Calculations on hexagonal Zn4Al4Mo3O16 [No. 186] with hybrid DFT (HSE06) yield a computed band gap of 3.0 eV.
With DFT (LDA), we obtain for monoclinic NaSnO(PO4) [No. 15] a volume of 12 Å³ per atom.